| Compound | Symmetry | Case | Functional | Remark | Result |
|---|---|---|---|---|---|
| GeBi4Te7 | P-3m1, trigonal | P_Bi (site 2 of 2), 1 in 12 | r2SCAN+rVV10 | - | a 4.334 Å; unit-cell parameter c 24.29 Å; average of the 6 shortest interatomic distances from the doping site 2.988 Å; relative change in volume per atom -1.147 % |
| In2Ga2Al3As7 | Cm, monoclinic | P_As (site 3 of 4), 1 in 14 | r2SCAN | - | a 7.070 Å; lattice parameter b 28.62 Å; unit-cell parameter c 4.086 Å; average of the 4 shortest interatomic distances from the doping site 2.462 Å; relative change in volume per atom -0.773 % |
| Ge7SiC4 | P3m1 | - | r2SCAN | - | a 3.437 Å; unit-cell parameter c 17.69 Å |
| K2ZnF4 | I4/mmm, tetragonal | Cl_F (6-fold site), 1 in 20 | HSE06 | - | a 4.189 Å; unit-cell parameter c 13.12 Å; average of the 2 shortest interatomic distances from the doping site 2.361 Å; relative change in volume per atom 4.791 % |
| NaCl-type NpP | - | Nb_Np, 1 in 16 | PBEsol | - | a 5.480 Å; average of the 6 shortest interatomic distances from the doping site 2.643 Å; relative change in volume per atom -2.220 % |
| purple plague (AuAl2) | - | Sn_Au, 1 in 16 | r2SCAN | - | a 6.037 Å; average of the 8 shortest interatomic distances from the doping site 2.800 Å; relative change in volume per atom 1.362 % |
| anti-NiAs-type NbN | - | Lu_Nb, 1 in 18 | r2SCAN | - | a 2.988 Å; unit-cell parameter c 5.563 Å; average of the 6 shortest interatomic distances from the doping site 2.284 Å; relative change in volume per atom 0.934 % |
| PtNi3B2 | Fmm2, orthorhombic | - | r2SCAN | - | a 4.425 Å; lattice parameter b 7.168 Å; unit-cell parameter c 7.226 Å; density ρ 11.38 g cm⁻³; mean NN distance 2.152 Å; mean Pt–neighbor distance (15 nearest neighbors) 2.547 Å |
| Cs2CuAuBr6 | I4/mmm, tetragonal | Rb_Cs, 1 in 8 | r2SCAN | - | a 7.658 Å; unit-cell parameter c 11.29 Å; average of the 12 shortest interatomic distances from the doping site 3.862 Å; relative change in volume per atom -0.579 % |
| CdHgZn3Se5 | Cm | - | PBEsol | - | a 7.107 Å; lattice parameter b 4.113 Å; unit-cell parameter c 17.11 Å; density ρ 6.059 g cm⁻³; mean NN distance 2.493 Å; mean Zn–neighbor distance (4 nearest neighbors) 2.474 Å |
| Sr2Au4AgGa3 | C222 | Zn substituting for Ga (4-fold site), 1 in 9 | r2SCAN | - | a 6.343 Å; lattice parameter b 6.382 Å; unit-cell parameter c 10.80 Å; average of the 4 shortest interatomic distances from the doping site 2.778 Å; relative change in volume per atom -0.170 % |
| Ga8Te3Se4S | P1, triclinic | As_Te (site 1 of 3), 1 in 6 | rVV10 | - | a 3.949 Å; lattice parameter b 6.829 Å; unit-cell parameter c 16.43 Å; average of the 3 shortest interatomic distances from the doping site 2.465 Å; relative change in volume per atom -2.274 % |
| Sb4SeTe5 | R3m | As substituting for Se, 1 in 4 | r2SCAN+D3(BJ) | - | a 4.215 Å; unit-cell parameter c 60.85 Å; average of the 3 shortest interatomic distances from the doping site 2.795 Å; relative change in volume per atom -1.432 % |
| ordered Sn0.6Ge0.4 | I-4m2, tetragonal | - | r2SCAN | - | a 4.399 Å; unit-cell parameter c 31.10 Å |
| IrPTe | P2_1/c, monoclinic | - | r2SCAN | - | a 6.306 Å; lattice parameter b 6.063 Å; unit-cell parameter c 6.249 Å |
| MnPd11 | Immm, orthorhombic | Cu_Pd (site 2 of 5), 1 in 33 | r2SCAN | not the ground state | a 3.901 Å; lattice parameter b 7.808 Å; unit-cell parameter c 11.69 Å; average of the 12 shortest interatomic distances from the doping site 2.723 Å; relative change in volume per atom -0.612 % |
| Ti3Pd | Pm-3n | Hg substituting for Pd, 1 in 8 | r2SCAN | - | a 5.057 Å; average of the 12 shortest interatomic distances from the doping site 2.872 Å; relative change in volume per atom 0.958 % |
| Ba2PrSbO6 | R-3, rhombohedral | - | PBEsol | - | a 6.054 Å; unit-cell parameter c 14.68 Å |
| Cu2GeS3 | Imm2, orthorhombic | Si_Cu, 10% Si | r2SCAN | - | a 4.028 Å; lattice parameter b 11.06 Å; unit-cell parameter c 5.093 Å; average of the 4 shortest interatomic distances from the doping site 2.167 Å; relative change in volume per atom 3.286 % |
| Sn3PtS6Te2 | Cm | - | HSE06 | - | a 12.72 Å; lattice parameter b 7.820 Å; unit-cell parameter c 7.374 Å |
| Co2Pt3Cu3 | R3m, rhombohedral | - | PBEsol | - | a 2.644 Å; unit-cell parameter c 50.94 Å |
| MgSn4Se5 | C2/m, monoclinic | Ga_Sn (site 2 of 2), 1 in 12 | r2SCAN | - | a 7.175 Å; lattice parameter b 4.143 Å; unit-cell parameter c 17.63 Å; relative change in volume per atom -0.467 % |
| Pb3S2Se | C2/c, monoclinic | - | r2SCAN | - | a 7.412 Å; lattice parameter b 12.82 Å; unit-cell parameter c 7.427 Å |
| TlTaF6 | Fm-3m, cubic | Hf_Ta, 1 in 4 | PBEsol | - | a 9.035 Å; average of the 6 shortest interatomic distances from the doping site 2.003 Å; relative change in volume per atom -11.38 % |
| Ru5Sn7 | I4mm, tetragonal | In_Sn (site 3 of 3), 1 in 21 | r2SCAN | - | a 8.629 Å; unit-cell parameter c 6.307 Å; average of the 5 shortest interatomic distances from the doping site 2.775 Å; relative change in volume per atom -0.055 % |
| TaIrCoAl | P4mm | - | r2SCAN | - | a 2.851 Å; unit-cell parameter c 6.715 Å |
| Hf2TiPd2Ni2Sb4 | P1, triclinic | Co_Ni (site 1 of 2), 1 in 6 | r2SCAN | - | a 4.073 Å; lattice parameter b 6.780 Å; unit-cell parameter c 7.611 Å; average of the 9 shortest interatomic distances from the doping site 2.640 Å; relative change in volume per atom -0.241 % |
| Ti2Co3Ni4Al5 | P4mm, tetragonal | Ir_Co (site 2 of 3), 8.33% Ir | r2SCAN | - | a 2.834 Å; unit-cell parameter c 21.06 Å; average of the 8 shortest interatomic distances from the doping site 2.518 Å; relative change in volume per atom 0.888 % |
| ZrPtZn2 | F-43m, cubic | - | r2SCAN | - | a 6.368 Å; density ρ 10.73 g cm⁻³; mean NN distance 2.757 Å; smallest interatomic separation 2.757 Å |
| HfZrCN | P3m1, trigonal | O_N (site 1 of 3), 1 in 9 | r2SCAN | - | a 3.273 Å; unit-cell parameter c 16.00 Å; average of the 6 shortest interatomic distances from the doping site 2.400 Å; relative change in volume per atom 0.190 % |
| In3Ga4PAs6 | Cm, monoclinic | - | r2SCAN | - | a 7.131 Å; lattice parameter b 4.117 Å; unit-cell parameter c 23.77 Å |
| zircon LuVO4 | - | Li_V, 1 in 6 | PBEsol | - | a 7.016 Å; unit-cell parameter c 6.188 Å; average of the 4 shortest interatomic distances from the doping site 1.837 Å; relative change in volume per atom 0.464 % |